| formula | symmetry | theory | result |
|---|---|---|---|
| CuInPuS3 | Cmcm, orthorhombic | DFT (r2SCAN) | electron density of states mass 7.0 m_e; effective density of conduction states at 300 K 4.6e+20 per cm³; distance to the next conduction band of its spin 0.00 eV; hole mass 1.3 m_e; hole density of states mass 1.4 m_e; effective density of valence states at 300 K 4.1e+19 per cm³ |
| Eu3BiO7 | P-1, triclinic | DFT (r2SCAN) | electron density of states mass 9.4 m_e; effective density of conduction states at 300 K 7.2e+20 per cm³; distance to the next conduction band of its spin 0.01 eV; distance to the conduction bottom of the other spin 0.99 eV; hole mass 7.6 m_e; hole density of states mass 4.7 m_e |
| BaF3 | R-3m, rhombohedral | DFT (r2SCAN) | electron density of states mass 29 m_e; effective density of conduction states at 300 K 3.9e+21 per cm³; hole mass 7.6 m_e; hole density of states mass 18 m_e; effective density of valence states at 300 K 2e+21 per cm³; distance to the next valence band of its spin 0.00 eV |
| C2H6Cd | P2_1/c, monoclinic | r²SCAN+rVV10 | electron density of states mass 2.1 m_e; effective density of conduction states at 300 K 7.4e+19 per cm³; distance to the next conduction band 0.17 eV; hole mass 1.7 m_e; hole density of states mass 6.0 m_e; effective density of valence states at 300 K 3.7e+20 per cm³ |